{"compound": "C10H14CdN8O2", "space_group": "#2", "method": "r2SCAN+rVV10 shifted to the HSE06 gap", "n (λ = 589 nm, E at 29° to c)": 1.57, "n(589 nm) at 49° from the a axis": 1.64, "real part of the refractive index at 589 nm with the electric field 16° off the b axis": 1.89}
{"compound": "AgZn2MnSe4", "space_group": "I-42m", "method": "r2SCAN + spin-orbit coupling", "magnetocrystalline anisotropy K [MJ/m³]": -0.44, "magnetocrystalline anisotropy (MCA) [meV per magnetic atom]": -0.52, "spin-only saturation magnetization μ₀M_s [T]": 0.24}
{"compound": "CsMnGaF6", "space_group": "#74", "method": "r2SCAN+U", "hole effective mass along [010] [m_0]": 26}
{"compound": "C6H15ClN2O", "space_group": "P21", "method": "r2SCAN+rVV10", "mean atomic volume [A^3/atom]": 8.8}